DFT results

clean TiN(100) surface, surface Ti atom (bonded to 5 N, and to N of the adsorbate; level with the adsorbate-free surface's top heavy atom; one of 3 alike) beside intact adsorbed Ta(NMe2)5, θ = 0.86 nm⁻² / PBEsol ΔSCF on r2SCAN+rVV10 geometries (remark: its lab check passed, but had no case like this; its calibration, in a metal, may not carry over) / binding energy of the Ti 2p3/2 photoemission line (zero at the Fermi level, calibrated using one measured line) 454.90 eV